Simulation summary

Crystal & Symmetry & System & Theory & Remark & Result \\
\hline
LaNiO$_{2}$ & P4/mmm & point defect Hf$_{Ni}$, 1 in 8 & BEEF-vdW & doubtful & electronic density of states near the Fermi level (within about 0.4 eV) 0.258 states/eV per atom; spin polarisation in the vicinity of the Fermi level -21.30 %; total magnetic moment per cell 2.975 μ_B; largest local spin magnetic moment μ$_{spin}$ 0.798 μ_B \\
CaSc$_{2}$Zn$_{9}$ & C2/m & point defect Zn$_{Sc}^{×}$, 36-atom cell & DFT-PBEsol & - & electronic density of states near the Fermi level (within about 0.4 eV) 0.503 states/eV per atom \\
Ag$_{7}$Cu$_{2}$ & C2/m & - & DFT (LDA) & doubtful & electronic density of states near the Fermi level (within about 0.4 eV) 0.262 states/eV per atom \\
ordered In$_{0.75}$Al$_{0.25}$As$_{0.25}$Sb$_{0.75}$ & P3m1 & point defect S$_{As}$, 1 in 4 & DFT-r2SCAN & - & electronic density of states near the Fermi level (within about 0.4 eV) 0.099 states/eV per atom \\
Y$_{3}$CTe & Cmcm & point defect Gd$_{Y}$ (14-fold site), 1 in 18 & DFT-PBEsol & doubtful: the cells may be in different spin or electronic states, so their differences needn't come from the stated change & electronic density of states near the Fermi level (within about 0.4 eV) 0.754 states/eV per atom \\
L12 Au$_{3}$Cu & - & point defect Ge$_{Au}$, 1 in 24 & DFT-PBEsol & - & electronic density of states near the Fermi level (within about 0.4 eV) 0.314 states/eV per atom \\
Li$_{2}$ZnSi & P$\bar{3}$m1 & point defect Ga$_{Zn}$, 1 in 18 & DFT-HSE06 & - & electronic density of states near the Fermi level (within about 0.4 eV) 0.060 states/eV per atom \\
ZrNb$_{2}$C$_{3}$ & Immm & point defect V$_{C}^{×}$ (site 1 of 2), 30-atom cell & r2SCAN+SOC & - & electronic density of states near the Fermi level (within about 0.4 eV) 0.301 states/eV per atom \\